Computed values

compound & symmetry & functional & magnetic moment [μB per atom] \\
\hline
MgFeO5As & C2/c & r2SCAN meta-GGA & 0.00 \\